PBE0 gives ordered In0.5Ga0.1Al0.4P0.4As0.6 (Pm, No. 6) (remark: doubtful: it includes the strain energy of another functional's geometry) an energy of mixing from Ga3Al2P2As3 and In3Al2P2As3 in the Cm structure of 0.468 meV/atom.